crystal, case, functional, remark, mean optical permittivity
monoclinic (P21/c) Hf0.5Zr0.5O2 with N on 3.12% of the anion sites and F on 3.12% of the anion sites, "zero external stress, random alloy modelled by one Hf16Zr16O60N2F2 SQS", r²SCAN, not checked against measurements, 4.73
Hf0.5Zr0.5O2 in the tetragonal P42/nmc phase with 9.38% gallium and 9.38% phosphorus substitution on the cation sublattice, "zero external stress, random alloy modelled by one Hf13Zr13Ga3P3O64 SQS", GGA-PBEsol, "not checked against measurements; the tetragonal cell is distorted, and is tetragonal only on average", 5.05